## CoNi5O6 (space group P-3m1), +2.4% biaxial strain in the (0001) plane
PET-OMat-S (machine-learned potential) results
E_strain: 10.30 meV/atom
mean biaxial stress (tension positive): 7.338 GPa

## fluorite CaF2, -1% biaxial strain in the (001) plane
PET-OMat-S+D3(BJ) (machine-learned potential) results
E_strain: 1.551 meV/atom
mean biaxial stress (tension positive): -1.839 GPa

## BaAg2S2 (space group P-3m1), -3% biaxial strain in the (10-10) plane
PBEsol results
E_strain: 14.55 meV/atom
mean biaxial stress (tension positive): -3.472 GPa

## Ge2SiN4 (space group I-42d), +1% biaxial strain in the (001) plane
PBE results
E_strain: 1.880 meV/atom
mean biaxial stress (tension positive): 2.823 GPa